First-principles data

| crystal | space group | functional | theoretical Eg (direct) [eV] |
|---|---|---|---|
| Pb2O3 | P21/c | HSE06 | 2.17 |